Calculated properties

We ran harmonic transition-state theory on optB88-vdW//rev-vdW-DF2 on the H-elimination step cyclo[C(CHCH)CHCHCHCHCH]* → cyclo[C(CHC)CHCHCHCHCH]* + H* on an Ru(10-11) slab (remark: the same calculation in rev-vdW-DF2 missed its lab check on barriers) and found that its log10 of the forward rate constant in s⁻¹ (200 °C) is 9.1, its log10 of the forward rate constant in s⁻¹ (300 °C) is 9.8, its log10 of the forward rate constant in s⁻¹ (400 °C) is 10.3 and its log10 of the backward rate constant in s⁻¹ (300 °C, per site at unit coverages) is 6.7.
When the conversion of CH* + O* to OH* + C* on the Mo(111) slab is calculated with harmonic transition-state theory on optB88-vdW//rev-vdW-DF2 (remark: the same calculation in rev-vdW-DF2 missed its lab check on barriers), the log10 of the forward rate constant in s⁻¹ (200 °C, per site at unit coverages) is 4.3, the log10 of the forward rate constant in s⁻¹ (300 °C, per site at unit coverages) is 5.8, the log10 of the forward rate constant in s⁻¹ (400 °C, per site at unit coverages) is 6.9 and the log10 of the backward rate constant in s⁻¹ (300 °C, per site at unit coverages) is 11.3.
We ran harmonic transition-state theory on optB88-vdW//rev-vdW-DF2 on SiH2Br* → SiH2* + Br* on the Si-terminated C54-TiSi2(111) surface (remark: the same calculation in rev-vdW-DF2 missed its lab check on barriers) and found that its log10 of the forward rate constant in s⁻¹ (200 °C) is 11.5, its log10 of the forward rate constant in s⁻¹ (300 °C) is 11.7, its log10 of the forward rate constant in s⁻¹ (400 °C) is 11.8 and its log10 of the backward rate constant in s⁻¹ (300 °C, per site at unit coverages) is 10.9.
We ran harmonic transition-state theory on optB88-vdW//rev-vdW-DF2 on the reaction TiI* → Ti* + I* on Al-terminated Al3Ti(110) (remark: the same calculation in rev-vdW-DF2 missed its lab check on barriers) and found that its log10 of the forward rate constant in s⁻¹ (200 °C) is 3.5, its log10 of the forward rate constant in s⁻¹ (300 °C) is 5.1, its log10 of the forward rate constant in s⁻¹ (400 °C) is 6.1 and its log10 of the backward rate constant in s⁻¹ (300 °C, per site at unit coverages) is 11.6.
We ran harmonic transition-state theory on r²SCAN+rVV10//rev-vdW-DF2 on the CH2C(CH2)NC(CH3)NC(CH2)CH2* → CH2C(CH)NC(CH3)NC(CH2)CH2* + H* step on the Ni-terminated δ-Ni2Si(100) slab (axes b < a < c) (remark: the same calculation in rev-vdW-DF2 missed its lab check on barriers) and found that its log10 of the forward rate constant in s⁻¹ (200 °C) is 5.5, its log10 of the forward rate constant in s⁻¹ (300 °C) is 6.8, its log10 of the forward rate constant in s⁻¹ (400 °C) is 7.7 and its log10 of the backward rate constant in s⁻¹ (300 °C, per site at unit coverages) is 10.2.
When the conversion of adsorbed Mo(NH)F5 to adsorbed Mo(HF)NF4 on Mo/N-terminated β-Mo2N(001) is calculated with harmonic transition-state theory on r²SCAN+rVV10//rev-vdW-DF2 (remark: the same calculation in rev-vdW-DF2 missed its lab check on barriers; may include the slab's own magnetism; a lower path, on which other bonds change too, may exist), the log10 of the forward rate constant in s⁻¹ (200 °C) is -0.9, the log10 of the forward rate constant in s⁻¹ (300 °C) is 1.5, the log10 of the forward rate constant in s⁻¹ (400 °C) is 3.2 and the log10 of the backward rate constant in s⁻¹ (300 °C) is 7.3.
We ran harmonic transition-state theory on rev-vdW-DF2 on the reaction Al(Me-amd)* → Al* + Me-amd* on Ni(111) (Me-amd: N,N'-dimethylacetamidinate) (remark: this method missed its lab check on barriers; DFT didn't follow the whole path) and found that its log10 of the forward rate constant in s⁻¹ (200 °C) is 0.2, its log10 of the forward rate constant in s⁻¹ (300 °C) is 2.0, its log10 of the forward rate constant in s⁻¹ (400 °C) is 3.2 and its log10 of the backward rate constant in s⁻¹ (300 °C, per site at unit coverages) is 11.0.
When the reaction ring-C6* → chain-C6* on Si-terminated tetragonal WSi2(112) (chain-C6: a chain of bare carbon atoms, ring-C6: a ring of bare carbon atoms) is calculated with harmonic transition-state theory on optB88-vdW//rev-vdW-DF2 (remark: the same calculation in rev-vdW-DF2 missed its lab check on barriers; the surface itself rearranges; a pose that displaces a surface atom is lower), the log10 of the forward rate constant in s⁻¹ (200 °C) is 1.8, the log10 of the forward rate constant in s⁻¹ (300 °C) is 3.9 and the log10 of the forward rate constant in s⁻¹ (400 °C) is 5.4.
We ran harmonic transition-state theory on r²SCAN+rVV10//rev-vdW-DF2 on the reaction Al(CH3)* → Al* + CH3* on Al-terminated θ-CuAl2(001) (remark: the same calculation in rev-vdW-DF2 missed its lab check on barriers) and found that its log10 of the forward rate constant in s⁻¹ (200 °C) is 7.2, its log10 of the forward rate constant in s⁻¹ (300 °C) is 8.0, its log10 of the forward rate constant in s⁻¹ (400 °C) is 8.5 and its log10 of the backward rate constant in s⁻¹ (300 °C, per site at unit coverages) is 8.1.
We ran harmonic transition-state theory on rev-vdW-DF2 on the decomposition of surface-bound SiI2 to surface-bound SiI and iodine adatom on Cu(111) (remark: this method missed its lab check on barriers; no saddle was found on the path) and found that its log10 of the forward rate constant in s⁻¹ (200 °C) is 13.0, its log10 of the forward rate constant in s⁻¹ (300 °C) is 13.1, its log10 of the forward rate constant in s⁻¹ (400 °C) is 13.1, its log10 of the backward rate constant in s⁻¹ (300 °C, per site at unit coverages) is 9.2 and its log10 of the reaction probability per collision from the gas (300 °C) is 0.0.
We ran harmonic transition-state theory on RPBE//rev-vdW-DF2 on the surface step MoF6* + Si* ⟶ MoF5* + SiF* on Mo3Si(110) terminated by Si and found that its log10 of the forward rate constant in s⁻¹ (200 °C, per site at unit coverages) is 0.2, its log10 of the forward rate constant in s⁻¹ (300 °C, per site at unit coverages) is 2.2, its log10 of the forward rate constant in s⁻¹ (400 °C, per site at unit coverages) is 3.7 and its log10 of the backward rate constant in s⁻¹ (300 °C, per site at unit coverages) is -2.5.
When the decomposition of surface-bound CH3C(CH)OH to surface-bound CH2C(CH)OH and hydrogen adatom on Rh(111) is calculated with harmonic transition-state theory on r²SCAN+rVV10//rev-vdW-DF2 (remark: the same calculation in rev-vdW-DF2 missed its lab check on barriers; the slab's lower magnetic state isn't used), the log10 of the forward rate constant in s⁻¹ (200 °C) is 7.7, the log10 of the forward rate constant in s⁻¹ (300 °C) is 8.6, the log10 of the forward rate constant in s⁻¹ (400 °C) is 9.3 and the log10 of the backward rate constant in s⁻¹ (300 °C, per site at unit coverages) is 5.9.
When the reaction SiI3CH3* → SiI2CH3* + I* on Si-terminated PtSi(011) (axes b < a < c) is calculated with harmonic transition-state theory on r²SCAN+rVV10//rev-vdW-DF2 (remark: the same calculation in rev-vdW-DF2 missed its lab check on barriers), the log10 of the forward rate constant in s⁻¹ (200 °C) is 11.8, the log10 of the forward rate constant in s⁻¹ (300 °C) is 12.0, the log10 of the forward rate constant in s⁻¹ (400 °C) is 12.2, the log10 of the backward rate constant in s⁻¹ (300 °C, per site at unit coverages) is -4.3 and the log10 of the reaction probability per collision from the gas (300 °C) is -0.1.
We ran harmonic transition-state theory on r²SCAN+rVV10//rev-vdW-DF2 on the reaction AlH(EtCp)* → Al(EtCp)* + H* on Al/Ir-terminated IrAl(110) (remark: the same calculation in rev-vdW-DF2 missed its lab check on barriers; DFT didn't follow the whole path) and found that its log10 of the forward rate constant in s⁻¹ (200 °C) is 5.8, its log10 of the forward rate constant in s⁻¹ (300 °C) is 7.0, its log10 of the forward rate constant in s⁻¹ (400 °C) is 7.9 and its log10 of the backward rate constant in s⁻¹ (300 °C, per site at unit coverages) is 0.8.
When the decomposition CH3I* → CH3* + I* over Al-terminated γ-TiAl(110) is calculated with harmonic transition-state theory on RPBE//rev-vdW-DF2, the log10 of the forward rate constant in s⁻¹ (200 °C) is 4.9, the log10 of the forward rate constant in s⁻¹ (300 °C) is 6.2, the log10 of the forward rate constant in s⁻¹ (400 °C) is 7.2, the log10 of the backward rate constant in s⁻¹ (300 °C, per site at unit coverages) is -3.6 and the log10 of the reaction probability per collision from the gas (300 °C) is -8.9.
When the H-elimination step cyclo[CCHCH(O)CHCHCH]* → cyclo[CCH(O)CHCCHCH]* + H* on an W(110) slab is calculated with harmonic transition-state theory on optB88-vdW//rev-vdW-DF2 (remark: the same calculation in rev-vdW-DF2 missed its lab check on barriers), the log10 of the forward rate constant in s⁻¹ (200 °C) is 2.0, the log10 of the forward rate constant in s⁻¹ (300 °C) is 3.9, the log10 of the forward rate constant in s⁻¹ (400 °C) is 5.3 and the log10 of the backward rate constant in s⁻¹ (300 °C, per site at unit coverages) is 5.0.